BaSrPt4GeSb3 in I212121 was studied in SevenNet-l3i5 (machine-learned potential), where its heat of formation equals -0.79 eV/atom.